We ran DFT-HSE06 on a neutral sulfur-site vacancy (V_S) (site 5 of 8) in ZrSnPt2S8 (zirconium tin platinum sulfide) (P3m1) (supercell size: 36 atoms, reference: pure elements) (remark: doubtful: it includes the strain energy of another functional's geometry) and found that its E_form is 1.96 eV. We ran DFT-PBEsol on a neutral phosphorus-site vacancy (V_P) in TaNi4P2 (tantalum nickel phosphide) (P42/mnm) (supercell size: 28 atoms, reference: pure elements) and found that its E_form is 3.61 eV. We ran MACE-MPA-0 (machine-learned potential) on a neutral phosphorus-site vacancy (V_P) in Nb4GaC2P (P-6m2) (supercell size: 32 atoms, reference: pure elements) and found that its E_form is 2.40 eV. When neutral palladium on the germanium site (Pd_Ge) (site 1 of 3) in La2Pd3TiGe4 (lanthanum palladium titanium germanide) (P-4m2) (supercell size: 30 atoms, reference: pure elements) is calculated with DFT-r2SCAN, the E_form is 0.40 eV. When a neutral Pt vacancy in YPtSi (Pnma) (24-atom cell, from the pure elements) is calculated with DFT-HSE06 (remark: doubtful: it includes the strain energy of another functional's geometry), the E_form is 3.49 eV. When the neutral gold self-interstitial (Au_i) in intermetallic Ba3Au4Al4 (I-42m) (supercell size: 33 atoms, reference: pure elements) is calculated with PET-OMAD-S (machine-learned potential), the E_form is 0.66 eV. When a neutral Ta-on-W antisite in Ta3W2 (I4/mmm) (25-atom cell, W-rich) is calculated with DFT-HSE06 (remark: doubtful: it includes the strain energy of another functional's geometry), the E_form is 0.40 eV. We ran vdW-DF-cx on a neutral As vacancy (site 3 of 3) in In5Ga3As3Sb5 (Cm) (32-atom cell, from the pure elements) (remark: doubtful: it includes the strain energy of another functional's geometry) and found that its E_form is 1.87 eV. When neutral boron in an interstitial position (B_i) in intermetallic RhZn15 (P312) (48-site supercell, μ_Rh at the Rh-rich limit) is calculated with PET-MAD-S 1.6 (machine-learned potential), the E_form is 2.21 eV. When a neutral Ti interstitial in ZrTi2GeO8 (Cm) (36-atom cell, from the pure elements) is calculated with MACE-MPA-0 (machine-learned potential), the E_form is -0.68 eV. We ran DFT-PBEsol on neutral copper in an interstitial position (Cu_i) in Ga3Al2P3Sb2 (Cm) (supercell size: 30 atoms, reference: pure elements) and found that its E_form is 1.60 eV. We ran r2SCAN+rVV10 on neutral indium on the iridium site (In_Ir) in IrInO4 (iridium indium oxide) (P21/c) (supercell size: 24 atoms, reference: pure elements) and found that its E_form is -0.47 eV. When neutral nickel on the cobalt site (Ni_Co) in intermetallic CoNi3Cu4 (P4mm) (supercell size: 32 atoms, reference: pure elements) is calculated with r2SCAN+rVV10 (remark: doubtful: it includes the strain energy of another functional's geometry), the E_form is -0.05 eV. When a neutral barium-site vacancy (V_Ba) in Ba6ZrS8 (barium zirconium sulfide) (Fm-3m) (supercell size: 30 atoms, reference: pure elements) is calculated with AM05 (remark: doubtful: it includes the strain energy of another functional's geometry), the E_form is 6.84 eV. We ran DFT (LDA) on neutral nickel on the indium site (Ni_In) (site 1 of 2) in NiIn2Te4 (nickel indium telluride) (I-4) (supercell size: 35 atoms, reference: pure elements) (remark: doubtful: it includes the strain energy of another functional's geometry) and found that its E_form is 1.42 eV. We ran DFT-HSE06 on a neutral Ga-on-Pd antisite in RuPdGa2 (Fm-3m) (32-atom cell, from the pure elements) (remark: doubtful: it includes the strain energy of another functional's geometry) and found that its E_form is 3.02 eV. When a neutral sulfur-site vacancy (V_S) in MgCdS2 (magnesium cadmium sulfide) (P-4m2) (supercell size: 32 atoms, reference: pure elements) is calculated with PBEsol+D3(BJ) (remark: doubtful: it includes the strain energy of another functional's geometry), the E_form is 3.71 eV. When the neutral scandium self-interstitial (Sc_i) in Sc6InS4 (scandium indium sulfide) (P21/m) (supercell size: 44 atoms, reference: pure elements) is calculated with DFT-PBEsol, the E_form is 3.31 eV. We ran DFT (LDA) on a neutral cesium-site vacancy (V_Cs) in cubic CsMnCl3 (supercell size: 40 atoms, reference: pure elements) (remark: doubtful: it includes the strain energy of another functional's geometry) and found that its E_form is 4.69 eV. When a neutral nitrogen-site vacancy (V_N) (next to 6 Ta) in Ta2WN3 (tantalum tungsten nitride) (P-6m2) (supercell size: 24 atoms, reference: pure elements) is calculated with r2SCAN+SOC (remark: doubtful: it includes the strain energy of another functional's geometry), the E_form is 4.07 eV. When a neutral Te vacancy (site 1 of 2) in Cd4HgS3Te2 (Cm) (30-atom cell, from the pure elements) is calculated with DFT-HSE06, the E_form is 2.21 eV. When a neutral cadmium-site vacancy (V_Cd) (site 2 of 2) in Mg3Cd3Zn2Se8 (magnesium cadmium zinc selenide) (P-4) (supercell size: 32 atoms, reference: pure elements) is calculated with DFT (LDA) (remark: doubtful: it includes the strain energy of another functional's geometry), the E_form is 3.65 eV. We ran DFT-r2SCAN on neutral zirconium on the aluminum site (Zr_Al) in intermetallic ZrGa2Al (I-4m2) (supercell size: 36 atoms, reference: pure elements) and found that its E_form is 0.97 eV. We ran DFT-PBEsol on a neutral Cr vacancy in Cr3N (P312) (24-atom cell, N-rich) and found that its E_form is 1.44 eV.